According to PBE, bcc Ir has a density of states N(E) averaged over approximately E_F ± 0.2 eV of 1.480 states/eV per atom, a mean carrier speed at the Fermi energy of 4.477 10⁵ m/s, a spin polarization around the Fermi energy of -22.69 %, a highest spin moment of any atom of 0.576 μB and an energy relative to fcc of 619.8 meV/atom.